{"compound": "InAl2P3", "space_group": "Pmn2_1", "method": "PBEsol0", "theoretical band gap [eV]": 2.47}
{"compound": "Mg6TeS5", "space_group": "Pm", "method": "EV93", "theoretical band gap [eV]": 2.65}
{"compound": "Te2Se", "space_group": "R3m", "system": "under biaxial strain of -1.2% in the (0001) plane", "method": "evGW@r2SCAN", "theoretical band gap [eV]": 0.77}
{"compound": "BeZn3Se4", "space_group": "Pm", "method": "r2SCAN0", "theoretical band gap [eV]": 3.95}
{"compound": "Cu2SnCl6", "space_group": "R3", "system": "-3% biaxial strain in the (0001) plane", "method": "HSE06+D3(BJ)", "theoretical band gap [eV]": 2.39}
{"compound": "3R-copper(I) aluminate", "system": "+1.6% axial strain in the [11-20] direction", "method": "DFT-HSE06", "theoretical band gap [eV]": 3.47}
{"compound": "MgBi2", "space_group": "I4_122", "method": "DFT-HSE06", "theoretical band gap [eV]": 0.35}
{"compound": "CaTi2Se5", "space_group": "C2", "method": "DFT-r2SCAN", "theoretical band gap [eV]": 0.00}
{"compound": "CsGeFBr2", "space_group": "P21/m", "method": "DFT-HSE06", "theoretical band gap [eV]": 3.75}
{"compound": "IrCo7", "space_group": "Fm-3m", "system": "on the lattice of IrRh7", "method": "rMS-RPBEl", "theoretical band gap [eV]": 0.00}
{"compound": "ordered Ge0.5Si0.5C", "space_group": "P-4m2", "system": "at 2.5 gigapascals", "method": "GFN1-xTB (tight binding)", "theoretical band gap [eV]": 2.22}
{"compound": "ordered Ba0.5Ca0.5GeO3", "space_group": "Fm-3m", "method": "SCAN", "theoretical band gap [eV]": 0.42}
{"compound": "InScMo2O8", "space_group": "P-3m1", "system": "on the lattice of InAlMo2O8", "method": "DSH", "theoretical band gap [eV]": 3.94}
{"compound": "Sr2ScO3Cl", "space_group": "P4/nmm", "system": "+3% axial strain in the [110] direction", "method": "DFT-HSE06", "theoretical band gap [eV]": 5.46}
{"compound": "Al4PAs2Sb", "space_group": "I-4", "method": "r2SCANh", "theoretical band gap [eV]": 1.85}
{"compound": "orthorhombic bismuth trisulfide", "system": "under +1.2% shear between [010] and [100]", "method": "HSE06+D3", "remark": "doubtful: the k-points may have missed a band edge, or a crossing of bands", "theoretical band gap [eV]": 2.12, "measured": "unstrained Bi2S3 (Pnma): band gap = 1.27 eV"}
{"compound": "ordered Zr0.5Ti0.5Br4", "space_group": "P2", "method": "optB88-vdW", "theoretical band gap [eV]": 1.72}
{"compound": "ordered Mg0.5Hg0.5S", "space_group": "I-42d", "method": "mTASK", "theoretical band gap [eV]": 2.79}
{"compound": "B3P2Sb", "space_group": "P3m1", "system": "+1% biaxial strain in the (0001) plane", "method": "DFT-HSE06", "theoretical band gap [eV]": 0.95}
{"compound": "Ti3Ir2NiAl3", "space_group": "P-62m", "system": "under biaxial strain of +4.5% in the (0001) plane", "method": "DFT-HSE06", "theoretical band gap [eV]": 0.00}
{"compound": "RhPdZnGa", "space_group": "F-43m", "method": "DFT-PBEsol", "theoretical band gap [eV]": 0.00}
{"compound": "Ti3Nb3Si4", "space_group": "Amm2", "method": "HISS", "theoretical band gap [eV]": 0.00}
{"compound": "Cr2MoRh9", "space_group": "P-3m1", "method": "DFT-HSE06", "theoretical band gap [eV]": 0.00}
{"compound": "ordered PbS0.25Se0.5Te0.25", "space_group": "R3m", "system": "under biaxial strain of -1.5% in the (11-20) plane", "method": "MS1", "theoretical band gap [eV]": 0.42}